Computed values

Crystal	Space group	Case	Functional	Remark	Result
1 ML H(fcc)/Ru(0001)	-	C atom (bonded to H and 2 N; C-N 1.32 to 1.34 Å) of intact adsorbed 1,2,4-triazole, coverage 0.99 × 10¹⁴ cm⁻²	r2SCAN ΔSCF on r2SCAN+rVV10 geometries	not checked against measurements	initial-state part of the C 1s shift (relative to C bonded to H and 2 N in gaseous triazole, 1.32 and 1.34 Å from its heavy neighbours, after adding the adsorbate-free surface's work function) 1.14 eV
hydroxylated monoclinic HfO2(-111), with 2.3 terminal OH and 2.3 bridging OH per nm²	-	C atom (bonded to O and Ru; one of 3 alike) of intact adsorbed tricarbonyl(2,3-dimethylbutadiene)ruthenium, coverage 0.76 per nm²	r2SCAN ΔSCF on r2SCAN+rVV10 geometries	not checked against measurements	initial-state part of the C 1s shift (relative to C bonded to O and Ru in gaseous Ru(dmbd)(CO)3) 1.17 eV
monoclinic ZrO2	P21/c	C on O's site next to Ge on Zr's site, charge -2, on the O site with 4 Zr at 2.15 to 2.27 Å, atom: C with 1 Ge at 1.90 Å and 3 Zr at 2.24 to 2.31 Å, part of the defect	r2SCAN ΔSCF	such values missed their lab check	initial-state part of the C 1s shift (relative to interstitial C at charge +4) -9.40 eV
pristine GaAs(110)	-	C atom (bonded to 2 O and C) of intact adsorbed acetic acid, coverage 0.74 × 10¹⁴ cm⁻²	r2SCAN ΔSCF on r2SCAN+rVV10 geometries	not checked against measurements	initial-state part of the C 1s shift (relative to C bonded to 2 O and C in gaseous AcOH) 1.76 eV
pristine TiN(100)	-	C atom (in C2F3O2; bonded to 3 F and C) of reacted CF3COOH (split into C2F3O2 (on Ti) and H (on N)), coverage 0.86 × 10¹⁴ cm⁻²	r2SCAN ΔSCF on r2SCAN+rVV10 geometries	not checked against measurements; other products may be lower	initial-state part of the C 1s shift (relative to C bonded to 3 F and C in gaseous CF3COOH, after adding the adsorbate-free surface's work function) -1.19 eV
beta-Si3N4	P63/m	C on Si's site next to Mg on Si's site, charge -2, atom: C with 3 N at 1.32 to 1.43 Å, part of the defect	r2SCAN ΔSCF	such values missed their lab check	initial-state part of the C 1s shift (relative to C on Si's site at charge 0) -1.87 eV
Ir(111)-(2×2) with 0.25 ML of O in fcc sites	-	C atom (bonded to 3 H and C) of intact adsorbed acetic acid, coverage 0.98 × 10¹⁴ cm⁻²	r2SCAN ΔSCF on r2SCAN+rVV10 geometries	not checked against measurements; at best metastable, as a reacted form is lower	initial-state part of the C 1s shift (relative to C bonded to 3 H and C in gaseous AcOH, after adding the adsorbate-free surface's work function) 1.18 eV
OH/H-terminated Si(100)-(2×1) (one of each per dimer, all OH on the same side of the dimer row)	-	C atom (in C4F5; bonded to 2 F and C; 1.1 Å above the adsorbate-free surface's top heavy atom) of reacted hexafluorobutadiene (split into C4F5 (on Si) and F (on Si)), coverage 0.85 × 10¹⁴ cm⁻²	r2SCAN ΔSCF on r2SCAN+rVV10 geometries	not checked against measurements; other products may be lower	initial-state part of the C 1s shift (relative to C bonded to 2 F and C in gaseous C4F6) -0.34 eV
α-cristobalite SiO2(101) with 4.9 single silanols per nm²	-	C atom (bonded to H, 2 C and La; one of 15 alike) of intact adsorbed LaCp3, coverage 0.61 per nm²	r2SCAN ΔSCF on r2SCAN+rVV10 geometries	not checked against measurements	initial-state part of the C 1s shift (relative to C bonded to H, 2 C and La in gaseous LaCp3) 0.04 eV
clean (0001) surface of hexagonal La₂O₃	-	C atom (in CH3O; bonded to 3 H and O, and to La of the surface) of reacted MeOH (split into CH3O (on La) and H (on La and O)), coverage 0.83 × 10¹⁴ cm⁻²	r2SCAN ΔSCF on r2SCAN+rVV10 geometries	not checked against measurements; other products may be lower	initial-state part of the C 1s shift (relative to C bonded to 3 H and O in gaseous MeOH) 0.03 eV
clean Mo(110)	-	C atom (in C8H24N4Ta; bonded to 3 H and N; one of 8 alike) of reacted Ta(NMe2)5 (split into C8H24N4Ta (on Mo) and C2H6N (on Mo)), coverage 0.89 × 10¹⁴ cm⁻²	r2SCAN ΔSCF on r2SCAN+rVV10 geometries	not checked against measurements; other products may be lower	initial-state part of the C 1s shift (relative to C bonded to 3 H and N in gaseous Ta(NMe2)5, after adding the adsorbate-free surface's work function) 1.33 eV
amorphous Al₂O₃ bearing 7.2 OH groups per square nanometer	-	C atom (bonded to O and 2 C; C-O 1.27 Å, C-C 1.39 to 1.54 Å) of intact adsorbed hexafluoroacetylacetone (enol), coverage 0.90 × 10¹⁴ cm⁻²	r2SCAN ΔSCF on r2SCAN+rVV10 geometries	not checked against measurements; one small patch, and a learned potential made the glass; the surface is metastable, as it has a lower form	initial-state part of the C 1s shift (relative to C bonded to O and 2 C in gaseous Hhfac, 1.31, 1.36 and 1.52 Å from its heavy neighbours) 0.27 eV
clean Rh(111)	-	C atom (bonded to 3 H and C) of intact adsorbed EtCOOH, coverage 1.01 × 10¹⁴ cm⁻²	r2SCAN ΔSCF on r2SCAN+rVV10 geometries	not checked against measurements	initial-state part of the C 1s shift (relative to C bonded to 3 H and C in gaseous EtCOOH, after adding the adsorbate-free surface's work function) 0.99 eV
β-gallium(III) oxide	C2/m, #12	carbon on the oxygen site paired with carbon on the oxygen site (C_O–C_O), charge -2, on the O site with 3 Ga at 1.84 to 1.94 Å, atom: C with 1 C at 1.58 Å and 3 Ga at 1.91 to 1.96 Å, part of the defect	r2SCAN ΔSCF	such values missed their lab check	initial-state part of the C 1s shift (relative to interstitial C at charge +4) -9.43 eV